Simulation summary

We ran HSE06 on Al5PAs3Sb [R3m] and found that its calculated bandgap energy is 1.04 eV.

When Ba2LaSbO6 [R-3] is calculated with PBEsol, the volume is 15.9 Å3/atom.

When In3Ga2B2N7 [R3m] is calculated with PET-OMAD-S (machine-learned potential), the volume is 11.5 Å3/atom.

We ran HSE03 on LaYMn2Os2P4 [No. 21] and found that its volume is 15.7 Å3/atom.

We ran GAM on Lu2In [P63/mmc] and found that its calculated bandgap energy is 0.00 eV.

When Ga2O3 [No. 160] ((0001) in-plane biaxial strain of -1.5%) is calculated with r²SCAN, the a-axis lattice constant is 3.104 angstrom, the unit-cell edge length c is 18.08 angstrom, the crystallographic density Dx is 6.191 g/cc, the avg. NN distance rNN is 1.930 angstrom, the min. O–1NN distance is 1.793 angstrom and the d_max from O to its first coordination shell is 2.060 angstrom. When unstrained Ga2O3 (α, R-3c) is measured, the density is 6.46 g/cm³.

When Ge4SSeTe2 [No. 160] is calculated with r²SCAN, the volume is 28.3 Å3/atom.

We ran r²SCAN on BiInS3 [No. 11] ((010) in-plane biaxial strain of +0.8%) and found that its static k value is 39.8.

When HfTa2S5Se [No. 156] is calculated with r²SCAN+D3(BJ), the volume is 20.7 Å3/atom.

We ran MACE-MPA-0 (machine-learned potential) on Co4HfNbSi4 [Cmmm] (remark: without LO-TO splitting) and found that its top zone-centre optical mode is 492 cm-1.

We ran r²SCAN on CdIrF6 [No. 148] (remark: without LO-TO splitting) and found that its top zone-centre optical mode is 627 cm-1.

When FeSi-type RuSi ([110] axis strained uniaxially by -0.5%) is calculated with PET-MAD-S 1.6 (machine-learned potential), the strain energy is 0.220 meV atom⁻¹ and the uniaxial normal stress (compression negative) is -1.095 GPa.

We ran HSE06 on Pb4AsI5 [No. 12] and found that its calculated bandgap energy is 1.26 eV.

When SrAg4Sb2 [No. 166] (+3% axial strain along [11-20] at fixed cross-section) is calculated with HSE06, the electronic density of states near the Fermi level (within about 0.2 eV) is 0.074 states/eV per atom, the strain energy is 6.838 meV atom⁻¹ and the uniaxial normal stress (compression negative) is 2.902 GPa.

When NbWGe [No. 189] is calculated with LDA (VWN), the electronic density of states near the Fermi level (within about 0.2 eV) is 0.410 states/eV per atom.

We ran PBEsol on Fe6Co4NiPd [No. 12] and found that its net magnetic moment μ is 1.98 μB/atom.

We ran EAM (force field) on Ag9Cu [No. 123] and found that its wavenumber of the lowest-lying optical phonon at the Brillouin zone centre (negative if imaginary) is 34.76 cm-1.

We ran r²SCAN on K2AuBr4 [P4/mmm] (remark: doubtful: a missing or small moment may come from starting with too little spin, or none) and found that its electronic density of states near the Fermi level (within about 0.4 eV) is 0.306 states/eV per atom.

We ran r²SCAN on Mg7S2Se3Te2 [No. 160] ((0001) in-plane biaxial strain of +2%) and found that its strain energy is 5.788 meV atom⁻¹ and its average in-plane normal stress (+ tensile, − compressive) is 1.671 GPa.

When ScYPt2 [No. 38] is calculated with r²SCAN, the crystallographic density Dx is 10.65 g/cc, the avg. NN distance rNN is 2.800 angstrom, the a-axis lattice constant is 4.409 angstrom, the lattice constant b is 3.626 angstrom, the unit-cell edge length c is 10.22 angstrom and the avg. NN distance at the Sc site (7 neighbors) is 2.893 angstrom.

When YInCu2O4 [No. 166] (1/1 superlattice) is calculated with mBJ, the electron effective mass is 0.60 m0.

When ZnCdAl2Cl8 [No. 1] is calculated with rVV10, the calculated bandgap energy is 2.92 eV.

We ran HSE06+D3 on Sr2SCl2 [No. 164] (keeping the Ca2SCl2 lattice) and found that its wavenumber of the lowest-lying optical phonon at the Brillouin zone centre (negative if imaginary) is 83.32 cm-1.

We ran HSE06 on Al4N2PAs [No. 6] (remark: without LO-TO splitting) and found that its top zone-centre optical mode is 668 cm-1.